- Pd3Pt (Cmmm, orthorhombic): SCAN density of electronic states g(E) within roughly 0.2 eV on either side of the Fermi level 1.840 states/eV per atom, Fermi velocity averaged over the Fermi surface 2.841 10⁵ m/s, energy per atom referenced to the Pm-3m structure -1.95 meV/atom
- diindium sulfide (Cmcm, orthorhombic), under biaxial strain of -4.5% in the (001) plane, other dimensions fixed: DFT-PBEsol density of electronic states g(E) within roughly 0.2 eV on either side of the Fermi level 0.244 states/eV per atom, energy relative to the unstrained structure 48.88 meV/atom, mean in-plane stress (negative in compression) -8.384 GPa
- Co6Ti2ZrGe3 (Immm, orthorhombic): PBEsol+DMFT maximum dynamically screened moment of a d shell in the paramagnetic state 0.521 Bohr magnetons, largest instantaneous d-electron local moment 1.571 Bohr magnetons, mass enhancement m*/m 1.931
- ordered GaP0.2As0.8 (I-4, tetragonal): HISS calculated E_g 2.2 eV; vs experimental value: GaP0.2As0.8 (alloy, F-43m): band gap = 1.67 eV (polycrystal, 1e+17 carriers per cm³, 300 K, direct, electroreflectance)
- PtSn4 (Ccce): DFT-HSE06 heat of formation -0.3 eV/atom
- ordered Al2Se2.5S0.5 (P1, triclinic): AM05 electron effective mass 0.22 mₑ
- PbHgTeSe (Cm): DFT-PBEsol lowest optical phonon frequency at Γ (imaginary shown as negative) 15.22 cm⁻¹
- AlBr2I (P-1, triclinic), 6 GPa: r²SCAN+D3(BJ) cell volume per atom 26 Å^3/atom
- ordered CsAuSe1.5S0.5 (Amm2, orthorhombic): M11 calculated E_g 5.8 eV
- InAg8 (I4/mmm, tetragonal): DFT (LDA) calculated E_g 0.0 eV
- SnZrNbSe6 (R3, rhombohedral): r²SCAN+rVV10 mass density 5.650 g/cm³, average nearest-neighbor distance ⟨d_NN⟩ 2.618 Å, unit-cell parameter a 6.580 Å, c-axis length 18.26 Å, mean bond length between the Nb site and its 6 nearest neighbours 2.611 Å
- Ti6MoAlC4 (P-6m2): r²SCAN+D3(BJ)-ATM+SOC calculated E_g 0.0 eV